DFT results

According to r²SCAN+rVV10, Fm-3m Rh(111) on Fd-3m ZnAl2S4(110) (remark: this method failed a lab check: work of separation) has a work of separation of 1.71 J/m².

According to r²SCAN+rVV10, WB₂(0001) [P6₃/mmc] with an AuSn(0001) [P6₃/mmc] overlayer has a work of separation of 3.02 J/m², a shortest distance across of 2.77 Å and a contact potential of -0.51 eV.

At the r²SCAN+rVV10 level, Fm-3m HfO2(110) on Cm ScAl3N4(010) [wurtzite (11-20)] shows a work of separation of 2.17 J/m², a shortest distance across of 1.78 Å and an interface dipole of -0.48 eV.

At the r²SCAN+rVV10 level, TeO₃(10-11) [R-3c] with a Ba₂ZnAs₂(010) [Ibam] overlayer shows a work of separation of 2.68 J/m², a shortest distance across of 1.76 Å and an interface dipole of -3.36 eV.

According to r²SCAN+rVV10, Ba₂MgWO₆(100) [Fm-3m] with an AuSn(10-10) [P6₃/mmc] overlayer (remark: this method failed a lab check: work of separation) has a work of separation of 0.80 J/m².

According to r²SCAN+rVV10, SiC(110) [F-43m] with an AgGaTe₂(110) [I-42d] overlayer has a work of separation of 1.19 J/m², a shortest distance across of 2.02 Å and an interface dipole of -0.45 eV.

According to r²SCAN+rVV10, Cmcm ZrSi2(001) on Cmc21 Al4CO4(010) (remark: this method failed a lab check: work of separation) has a work of separation of 0.98 J/m².

At the r²SCAN+rVV10 level, Pt₆Si₅(001) [P2₁/m] with a Ti₂C(111) [Fd-3m] overlayer shows a work of separation of 4.90 J/m², a shortest distance across of 2.46 Å and a contact potential of -0.28 eV.

At the r²SCAN+rVV10 level, BaSnO₃(100) [Pm-3m] with a NaYS₂(10-14) [R-3m] overlayer shows a work of separation of 2.04 J/m², a shortest distance across of 2.44 Å and an interface dipole of 0.52 eV.

According to r²SCAN+rVV10, W(110) on W₅Si₃(101) has a work of separation of 5.12 J/m², a work of adhesion (at most twice the metal's surface energy) of 5.12 J/m², a contact angle of 72 degrees and a spacing of 1.97 Å.

At the r²SCAN+rVV10 level, P4/mmm Ba2Nb5O9(001) on Pnnm PtO2(110) (remark: this method failed a lab check: work of separation) shows a work of separation of 3.03 J/m².

According to r²SCAN+rVV10, Tl(0001) on MoSi₂(001) has a work of separation of 1.44 J/m², a work of adhesion (at most twice the metal's surface energy) of 0.94 J/m², a contact angle of 0 degrees and a spacing of 2.27 Å.